r²SCAN gives monoclinic Sr-Ag-In compound Sr2Ag3In [Cm] an average net Bader charge per Sr atom of 1.35 e, an average net Bader charge per Ag atom of -0.75 e and an average net Bader charge per In atom of -0.47 e. r²SCAN predicts that orthorhombic Mg-Ag-Ga compound MgAg4Ga2 [Fddd] has an average net Bader charge per Mg atom of 1.53 e, an average net Bader charge per Ag atom of -0.34 e and an average net Bader charge per Ga atom of -0.09 e. r²SCAN gives Ca2Cu4Zn3Al [P-4m2] an average net Bader charge per Ca atom of 1.41 e, an average net Bader charge per Cu atom of -0.77 e, an average net Bader charge per Zn atom of -0.26 e and an average net Bader charge per Al atom of 1.06 e. r²SCAN gives orthorhombic BaCoUS3 (barium cobalt uranium sulfide) [Cmcm] an average net Bader charge per Ba atom of 1.46 e, an average net Bader charge per Co atom of 0.44 e, an average net Bader charge per U atom of 1.87 e and an average net Bader charge per S atom of -1.26 e. r²SCAN predicts that rhombohedral K5ClF4 [R-3m] has an average net Bader charge per K atom of 0.87 e, an average net Bader charge per Cl atom of -0.83 e and an average net Bader charge per F atom of -0.87 e. r²SCAN predicts that Ca2MnNi2 [C2/m] has an average net Bader charge per Ca atom of 1.27 e, an average net Bader charge per Mn atom of -0.15 e and an average net Bader charge per Ni atom of -1.20 e. r2SCAN+rVV10 predicts that rhombohedral RaAg6Cl8 (radium silver chloride) [R-3] has an average net Bader charge per Ag atom of 0.58 e, an average net Bader charge per Ra atom of 1.66 e and an average net Bader charge per Cl atom of -0.64 e. r²SCAN gives orthorhombic Mg-Pt-Zn compound Mg2PtZn [Cmcm] an average net Bader charge per Mg atom of 1.56 e, an average net Bader charge per Pt atom of -2.82 e and an average net Bader charge per Zn atom of -0.31 e. r²SCAN gives orthorhombic Zr-Ta compound ZrTa3 [Cmmm] an average net Bader charge per Zr atom of 0.52 e and an average net Bader charge per Ta atom of -0.17 e. r²SCAN predicts that orthorhombic Y-Pd-Bi compound YPd2Bi [Pmmn] has an average net Bader charge per Y atom of 1.71 e, an average net Bader charge per Pd atom of -0.75 e and an average net Bader charge per Bi atom of -0.22 e. r²SCAN predicts that tetragonal Nb-Pt-Cu compound Nb2Pt9Cu [P4/mmm] has an average net Bader charge per Nb atom of 1.74 e, an average net Bader charge per Pt atom of -0.43 e and an average net Bader charge per Cu atom of 0.42 e. r2SCAN+rVV10 predicts that Ba2ZnBi3 [Pmm2] has an average net Bader charge per Ba atom of 1.29 e, an average net Bader charge per Zn atom of -0.14 e and an average net Bader charge per Bi atom of -0.82 e. r2SCAN+rVV10 gives orthorhombic KCeAuSe3 (potassium cerium gold selenide) [Cmcm] an average net Bader charge per K atom of 0.82 e, an average net Bader charge per Ce atom of 1.83 e, an average net Bader charge per Au atom of -0.18 e and an average net Bader charge per Se atom of -0.82 e. r2SCAN+U predicts that double perovskite Ca2FeMoO6 has an average net Bader charge per Ca atom of 1.61 e, an average net Bader charge per Fe atom of 1.53 e, an average net Bader charge per Mo atom of 2.87 e and an average net Bader charge per O atom of -1.27 e. r2SCAN+rVV10 predicts that monoclinic K3Bi2PuS6 (potassium bismuth plutonium sulfide) [C2/m] has an average net Bader charge per K atom of 0.80 e, an average net Bader charge per Bi atom of 1.38 e, an average net Bader charge per Pu atom of 1.83 e and an average net Bader charge per S atom of -1.17 e. r²SCAN gives orthorhombic Ca3PtN (calcium platinum nitride) [Pnma] an average net Bader charge per Ca atom of 1.36 e, an average net Bader charge per Pt atom of -2.06 e and an average net Bader charge per N atom of -2.01 e. r2SCAN+rVV10 predicts that orthorhombic ordered Cs0.5Li0.5YTe2 [Cmcm] has an average net Bader charge per Cs atom of 0.75 e, an average net Bader charge per Li atom of 0.86 e, an average net Bader charge per Y atom of 1.88 e and an average net Bader charge per Te atom of -1.35 e. r²SCAN predicts that tetragonal LaAu2Si2 (lanthanum gold silicide) [I4/mmm] has an average net Bader charge per La atom of 1.60 e, an average net Bader charge per Au atom of -0.86 e and an average net Bader charge per Si atom of 0.06 e. r2SCAN+U predicts that AlTi2O4 [I-4] has an average net Bader charge per Al atom of 2.56 e, an average net Bader charge per Ti atom of 1.81 e and an average net Bader charge per O atom of -1.55 e. r²SCAN gives trigonal Y2O2Se [P-3m1] an average net Bader charge per Y atom of 2.14 e, an average net Bader charge per O atom of -1.45 e and an average net Bader charge per Se atom of -1.39 e. r²SCAN predicts that orthorhombic GdNiGe2 (gadolinium nickel germanide) [Cmcm] has an average net Bader charge per Gd atom of 1.58 e, an average net Bader charge per Ni atom of -0.55 e and an average net Bader charge per Ge atom of -0.52 e. r²SCAN gives cubic Nb-Ir-Zn compound NbIrZn2 [F-43m] an average net Bader charge per Nb atom of 1.22 e, an average net Bader charge per Ir atom of -1.59 e and an average net Bader charge per Zn atom of 0.18 e. r2SCAN+rVV10 gives monoclinic FrSb2 (francium antimonide) [C2/m] an average net Bader charge per Fr atom of 0.72 e and an average net Bader charge per Sb atom of -0.36 e. r²SCAN gives cubic MgZn4Ge (magnesium zinc germanide) [F-43m] an average net Bader charge per Mg atom of 1.56 e, an average net Bader charge per Zn atom of -0.28 e and an average net Bader charge per Ge atom of -0.43 e.